{"formula": "amorphous Ga-Zn oxide (Ga:Zn = 5:1)", "case": "Ga atom (bonded to 5 O at 1.87 to 2.03 Å), defect-free, quenched sample 4", "xc": "r2SCAN with semicore states", "remark": "such values missed their lab check; a learned potential made the glass", "nuclear quadrupole coupling constant C_Q of ⁷¹Ga [MHz]": -22.5}
{"formula": "a-InGaZnO (In:Ga:Zn = 2:3:1)", "case": "Ga atom (bonded to 4 O; 2.74 Å from the defect) at an O vacancy (charge +2; the missing O was bonded to 4 In; nearest metals In at 2.2 Å, In at 2.4 Å, In at 2.6 Å, Ga at 2.7 Å and In at 2.8 Å)", "xc": "HSE06 on r2SCAN geometries", "remark": "such values missed their lab check; a learned potential made the glass", "nuclear quadrupole coupling constant C_Q of ⁷¹Ga [MHz]": 19.5}
{"formula": "amorphous Ga2O3", "case": "Ga atom (bonded to 4 O; 2.40 Å from the defect) at an O vacancy holding two H (charge 0; as two H on metals; the missing O was bonded to 3 Ga; nearest metals Ga at 1.7 Å, Ga at 2.1 Å, Ga at 2.9 Å, Ga at 3.2 Å and Ga at 3.5 Å)", "xc": "r²SCAN", "remark": "such values missed their lab check; a learned potential made the glass", "nuclear quadrupole coupling constant C_Q of ⁷¹Ga [MHz]": -17.7, "asymmetry parameter η of the electric field gradient tensor": 0.70}
{"formula": "amorphous oxide of In and Ga in the atomic ratio 1:2", "case": "Ga atom (bonded to 5 O; 3.37 Å from the defect) at interstitial H (charge +1; as a hydroxyl; nearest metals Ga at 2.3 Å, In at 2.7 Å, Ga at 3.1 Å, In at 3.3 Å and Ga at 3.3 Å)", "xc": "LAK on r2SCAN geometries", "remark": "such values missed their lab check; a learned potential made the glass", "nuclear quadrupole coupling constant C_Q of ⁷¹Ga [MHz]": 14.8}
{"formula": "a-InGaZnO (In:Ga:Zn = 3:2:1)", "case": "Ga atom (bonded to 4 O at 1.83 to 1.88 Å) (the lower in coupling of 2 such), defect-free, melt-quenched sample 3", "xc": "r2SCAN with semicore states", "remark": "such values missed their lab check; a learned potential made the glass", "nuclear quadrupole coupling constant C_Q of ⁷¹Ga [MHz]": 16.8}
{"formula": "amorphous oxide of Ga and Zn in the atomic ratio 1:1", "case": "Ga atom (bonded to 4 O; 3.42 Å from the defect) at an O vacancy holding one H (charge +1; as H on metal; the missing O was bonded to 1 Ga and 3 Zn; nearest metals Zn at 1.7 Å, Zn at 2.0 Å, Ga at 2.1 Å, Zn at 2.9 Å and Ga at 3.4 Å)", "xc": "r²SCAN", "remark": "such values missed their lab check; a learned potential made the glass", "nuclear quadrupole coupling constant C_Q of ⁷¹Ga [MHz]": 13.2, "asymmetry parameter η of the electric field gradient tensor": 0.69}
{"formula": "a-InGaZnO (In:Ga:Zn = 5:1:6)", "case": "Ga atom (bonded to 4 O; 2.80 Å from the defect) at interstitial H (charge -1; as a hydroxyl; nearest metals Zn at 2.3 Å, In at 2.5 Å, Ga at 2.8 Å, In at 3.0 Å and Zn at 3.2 Å)", "xc": "HSE06 on r2SCAN geometries", "remark": "such values missed their lab check; a learned potential made the glass; it may ionize in a larger cell; metals trap two of the electrons, and in HSE06 such forms are almost never as stable as charge +1; includes a lasting rearrangement of the glass", "nuclear quadrupole coupling constant C_Q of ⁷¹Ga [MHz]": -7.8}
{"formula": "a-InGaZnO (In:Ga:Zn = 1:3:6)", "case": "Ga atom (bonded to 4 O; 2.59 Å from the defect) at interstitial H (charge -1; as a hydroxyl; nearest metals Zn at 2.4 Å, In at 2.6 Å, Ga at 2.6 Å, Ga at 2.6 Å and Zn at 2.7 Å)", "xc": "r²SCAN", "remark": "such values missed their lab check; a learned potential made the glass; metals trap two of the electrons, and in HSE06 such forms are almost never as stable as charge +1", "nuclear quadrupole coupling constant C_Q of ⁷¹Ga [MHz]": -7.5, "asymmetry parameter η of the electric field gradient tensor": 0.78}
{"formula": "amorphous oxide of Ga and Zn in the atomic ratio 2:1", "case": "Ga atom (bonded to 4 O; 3.10 Å from the defect) at interstitial H (charge -1; as H on metal; nearest metals Ga at 1.6 Å, Ga at 2.0 Å, Ga at 2.5 Å, Ga at 3.1 Å and Zn at 3.4 Å)", "xc": "r²SCAN", "remark": "such values missed their lab check; a learned potential made the glass; usually not the lowest form at this charge", "nuclear quadrupole coupling constant C_Q of ⁷¹Ga [MHz]": -13.1, "asymmetry parameter η of the electric field gradient tensor": 0.11}
{"formula": "amorphous oxide of In and Ga in the atomic ratio 2:1", "case": "Ga atom (bonded to 5 O at 1.91 to 2.01 Å), defect-free, melt-quenched sample 7", "xc": "r2SCAN with semicore states", "remark": "such values missed their lab check; a learned potential made the glass", "nuclear quadrupole coupling constant C_Q of ⁷¹Ga [MHz]": 26.3}
{"formula": "amorphous oxide of In and Ga in the atomic ratio 1:5", "case": "Ga atom (neighbours O at 1.86, 1.89, 1.92 and 2.04 Å; H at 1.82 Å; nearest metal Ga at 3.05 Å; 1.82 Å from the defect) at an O vacancy holding one H (charge -1; as H on metal; the missing O was bonded to 3 Ga; nearest metals Ga at 1.9 Å, Ga at 2.1 Å, Ga at 2.2 Å, Ga at 3.2 Å and Ga at 3.3 Å)", "xc": "HSE06 on r2SCAN geometries", "remark": "such values missed their lab check; a learned potential made the glass; metals trap two of the electrons, and in HSE06 such forms are almost never as stable as charge +1", "nuclear quadrupole coupling constant C_Q of ⁷¹Ga [MHz]": -17.9, "asymmetry parameter η of the electric field gradient tensor": 0.71}
{"formula": "amorphous In-Ga-Zn oxide (In:Ga:Zn = 1:4:1)", "case": "Ga atom (bonded to 5 O; 3.91 Å from the defect) at an O vacancy (charge 0; the missing O was bonded to 3 Ga; nearest metals Ga at 1.5 Å, Ga at 1.6 Å, Ga at 2.6 Å, Ga at 3.5 Å and Zn at 3.5 Å)", "xc": "LAK on r2SCAN geometries", "remark": "such values missed their lab check; a learned potential made the glass", "nuclear quadrupole coupling constant C_Q of ⁷¹Ga [MHz]": 21.6}